Compound; Space group; Functional; Result
CaYO(BO3); Pnma; r²SCAN; "mass density 3.77 g cm⁻³; decomposition energy (negative if stable) -8 meV atom⁻¹; cohesive energy (E_coh) 6.78 eV per atom"
ThPtAu; I4/mmm; r²SCAN; "mass density 15.51 g cm⁻³; cohesive energy (E_coh) 6.05 eV per atom; electronic density of states at the Fermi level N(EF) 0.45 per eV per atom"